## amorphous In-Ga-Zn-O (In:Ga:Zn = 5:1:6), nearest metal to an H on metal at interstitial H (charge -1)
HSE06 on r²SCAN geometries results
remark: such values missed their lab check, which had only other elements; a learned potential made the glass; some sites include a lasting rearrangement of the glass; most sites probably have a lower form
unsigned ¹¹⁵In QCC (C_Q), avg. of 6 In sites: 209 MHz
¹¹⁵In C_Q magnitude (min. of 6 In sites): 172 MHz
¹¹⁵In quadrupole coupling e²qQ/h (C_Q), largest magnitude among 6 sites occupied by In: 261 MHz
1σ spread in the magnitude of C_Q(¹¹⁵In) across 6 In sites: 37 MHz